Crystal	Space group	Case	Method	Average electron effective mass [m0]
Ga5AlN6	P3m1	-0.5% biaxial strain in the (0001) plane	DFT (PBEsol)	0.20
SnCs₂Se₃	C2/m, no. 12	-	MS2	0.45
KLaBiTaO6	P4mm	-	r²SCAN+rVV10	0.48
ordered Ga₁.₅Al₀.₅BN₃	Cm, no. 8	at a pressure of 8 GPa	DFT (PBEsol)	0.44